AgAuS2 (No. 12), neutral vacant Au site (VAu), 36-atom host supercell, chemical potentials taken from the elemental phases by N12 (remark: doubtful: it includes the strain energy of another functional's geometry) -> E_f 2.15 eV
Ta5W4Ru (P4/mmm), (110) surface, 6.8 Å film by rev-vdW-DF2 (remark: doubtful: it includes the strain energy of another functional's geometry) -> E_surf 3.28 J m⁻²
Ga6SSe5, Te substituting for Se (TeSe) (site 4 of 5) in a sheet, 1/15 substitution by EV93 (remark: doubtful) -> conduction band minimum below the vacuum level 3.23 eV
Ge4Hf2Ti3 (No. 14) by PET-OMAD-S (machine-learned potential) -> minimum optical phonon frequency ω_min at the Γ point (imaginary modes negative) 91.15 cm^-1